Simulation summary

Compound, Method, Computed functional's gap in the zinc-blende form [eV]
B1 YAs, the relaxation of a second structure type (r2SCAN), 1.91